formula & method & remark & ΔG of adsorption at 200 °C and a pressure of 10 Pa, harmonic adsorbate model [eV] & ΔG of adsorption at 300 °C and a pressure of 10 Pa, harmonic adsorbate model [eV] & ΔG of adsorption at 400 °C and a pressure of 10 Pa, harmonic adsorbate model [eV] \\
\hline
SiH2F2 adsorbed on Co/Si-terminated CoSi(100) & rev-vdW-DF2 & this method missed its lab check on binding energies; some starts fell apart, so it may be short-lived & -0.01 & 0.23 & 0.47 \\